First-principles data

[PBEsol] rhombohedral nickel(III) chloride (space group R-3c, No. 167): density of states within about 0.2 eV of the Fermi level = 0.671 states/eV per atom, spin polarisation near the Fermi level = 2.75 %, largest spin moment on one atom = 0.474 μB
[WC] tetragonal La2NP (space group P4/nmm, No. 129): density of states within about 0.2 eV of the Fermi level = 0.154 states/eV per atom
[PBEsol] Mn3Bi (space group Cmcm): density of states within about 0.2 eV of the Fermi level = 0.964 states/eV per atom, spin polarisation near the Fermi level = 17.15 %, largest spin moment on one atom = 3.259 μB
[r2SCAN+SOC] HfTiZr4In4 (space group P4/m): density of states within about 0.2 eV of the Fermi level = 0.691 states/eV per atom, largest spin moment on one atom = 1.281 μB, largest orbital moment on one atom, in size = 0.040 μB
[HSE06] tetragonal Ti2IrRh5 (space group I4/mmm, No. 139): density of states within about 0.2 eV of the Fermi level = 0.561 states/eV per atom
[BLYP] tetragonal CaScAl6 (space group P4/mmm, No. 123), +3% equibiaxial strain in (001): density of states within about 0.2 eV of the Fermi level = 0.372 states/eV per atom
[PBEsol] cubic Ca3ZnO (space group Pm-3m, No. 221): density of states within about 0.2 eV of the Fermi level = 0.667 states/eV per atom, elastic constant C44 = 42.07 GPa
[SG4] theta-tantalum(III) nitride (space group P-6m2, No. 187), +4.5% [1-100]/[11-20] shear strain: density of states within about 0.2 eV of the Fermi level = 0.029 states/eV per atom, energy relative to the unstrained cell = 15.89 meV/atom, shear stress = 10.74 GPa
[PBEsol] rhombohedral Ni3Ge4 (space group R-3m, No. 166), at the lattice parameters of Ir3Ge4: density of states within about 0.2 eV of the Fermi level = 0.529 states/eV per atom
[vdW-DF-C09] monoclinic Ta9Ir (space group C2/m, No. 12): density of states within about 0.2 eV of the Fermi level = 0.901 states/eV per atom
[PBEsol] tetragonal AgIn (space group P4mm, No. 99), input structure: Cmm2, No. 35: density of states within about 0.2 eV of the Fermi level = 0.385 states/eV per atom, energy relative to the P4mm structure = -2.00 meV/atom
[v2-sregTM] monoclinic MoRu6 (space group C2/m, No. 12), -2.4% equibiaxial strain in (001): density of states within about 0.2 eV of the Fermi level = 1.023 states/eV per atom
[BEEF-vdW] Co3Ni2Cu (space group P4mm): density of states within about 0.2 eV of the Fermi level = 1.072 states/eV per atom, spin polarisation near the Fermi level = -72.43 %, largest spin moment on one atom = 1.714 μB
[SOGGA] orthorhombic Zr4P3O (space group Cmmm, No. 65): density of states within about 0.2 eV of the Fermi level = 0.506 states/eV per atom
[PBEsol+D3(BJ)+SOC] SnSiN2 (space group P-6m2): density of states within about 0.2 eV of the Fermi level = 0.518 states/eV per atom, mean Fermi velocity = 4.205 10⁵ m/s
[PBEsol] Ru4CuNi (space group P3m1): density of states within about 0.2 eV of the Fermi level = 0.981 states/eV per atom